Simulation summary

r2SCAN ΔSCF predicts that the (Hᵢ + Na_{Cu}) complex in cuprite copper(I) oxide (charge +1, atom: Cu with 2 O at 1.98 to 1.99 Å and 2 Cu at 2.37 to 2.58 Å, 2.6 Å from the defect) (remark: such values missed their lab check, which had only other elements) has a change in copper 2p binding energy from its perfect-crystal value of 0.28 eV, an initial-state component of the copper 2p XPS chemical shift, referenced to the defect-free host of -0.17 eV and a final-state contribution to the Cu 2p core-level shift relative to the perfect crystal of 0.45 eV.
HSE06 ΔSCF on r2SCAN geometries predicts that the (V_{As} + Cu_{Ga}) complex in GaAs (gallium(III) arsenide) (charge -1, atom: Cu with 3 As at 2.30 to 2.31 Å, part of the defect) (remark: such values missed their lab check, which had only other elements; one k-point can split like atoms by about 0.3 eV) has a Cu 2p core-level shift with respect to Cu_Ga in the -2 charge state of 0.46 eV.